Simulation summary

When Ge substituting for Si in 4H-SiC (P6_3mc, no. 186) (4H, hexagonal silicon site, neutral charge state, defect density 1e20 cm⁻³) is calculated with r²SCAN + T-matrix and Boltzmann transport (remark: this method missed its lab check), the lattice thermal conductivity at 300 K (perpendicular to c) is 233 W/(m K) and the lattice thermal conductivity at 300 K (along c) is 204 W/(m K).